Q: What does r²SCAN give for PdSr2F6 (space group Cmce, no. 64)?
A: The constant-volume specific heat capacity at 298 K is 0.500 J g⁻¹ K⁻¹.

Task: estimate the r²SCAN result for Ca4O3F2 (space group C2/m, no. 12) (absolute temperature 600 K).
Answer: κ_ph 3.8 W/m-K, isotope-pure lattice thermal conductivity (LTC) 3.8 W/m-K, lattice thermal conductivity κ_L for 100 nm grains 3.2 W/m-K, thermal diffusivity of the lattice 1.4 mm²/s, ρc_v 2.60 MJ/(m³ K) and anharmonic phonon linewidth as a percentage of phonon frequency (weighted by heat capacity) 4.5

Q: What does HSE06 + spin-orbit coupling give for positive charge carriers (holes) in CdAg2SiTe3Se (space group Cm, no. 8)?
A: The S at carrier concentration 1e+18 cm⁻³ and T = 300 K is 400 uV/K, the S at carrier concentration 1e+19 cm⁻³ and T = 300 K is 221 uV/K, the S at carrier concentration 1e+20 cm⁻³ and T = 300 K is 116 uV/K and the S at carrier concentration 1e+21 cm⁻³ and T = 300 K is 57 uV/K.

Q: What does HSE06 + spin-orbit coupling give for electrons in MgGeP2 (space group P-4m2)?
A: The S at carrier concentration 1e+18 cm⁻³ and T = 300 K is -381 uV/K, the S at carrier concentration 1e+19 cm⁻³ and T = 300 K is -194 uV/K and the S at carrier concentration 1e+20 cm⁻³ and T = 300 K is -62 uV/K.

Q: What does r2SCAN + spin-orbit coupling give for negative charge carriers (e⁻) in molybdenum tetraphosphide (MoP4) (space group C2/c, no. 15) (remark: The undoped crystal's own electrons and holes change the coefficient by 10 μV/K or more up to 10²⁰ per cm³ at 300 K, up to 10²⁰ at 600 K and up to 10²¹ at 900 K, and the second set's often at heavier doping and lower temperature too. Those values hang on the overlap, and on giving electrons and holes the same relaxation time. r2SCAN can close a real gap. HSE06 gives these bands a gap of 0.03 eV)?
A: The S at carrier concentration 1e+18 cm⁻³ and T = 300 K is -15 uV/K, the S at carrier concentration 1e+19 cm⁻³ and T = 300 K is -16 uV/K, the S at carrier concentration 1e+20 cm⁻³ and T = 300 K is -26 uV/K and the S at carrier concentration 1e+21 cm⁻³ and T = 300 K is -32 uV/K.

Q: What does r²SCAN give for TiAlCa2Si2O9F (space group P1, no. 1)?
A: The constant-volume specific heat capacity at 298 K is 0.729 J g⁻¹ K⁻¹.

Q: What does PBEsol + spin-orbit coupling give for AuNiHf (space group I4mm, no. 107)?
A: The relative increase in electrical resistivity with temperature at 300 K is 0.35 % per K, the electrical resistivity at 77 K is 2.6 μΩ cm, the 300 K resistivity of a 8 nm line along the most conductive of the three axes is 25 μΩ cm, the current-weighted carrier mean free path ℓ (300 K) is 11 nm, the τ_Drude (300 K) is 18 fs and the electronic heat conductivity λ_e at 300 K by the Wiedemann–Franz–Lorenz law is 51 W/m-K.

Q: What does r2SCAN+rVV10 give for H6O2ZrF6 (space group C2/c, no. 15)?
A: The average Zr vibrational frequency ω_av is 245 1/cm, the average O vibrational frequency ω_av is 479 1/cm, the average H vibrational frequency ω_av is 1639 1/cm and the average F vibrational frequency ω_av is 299 1/cm.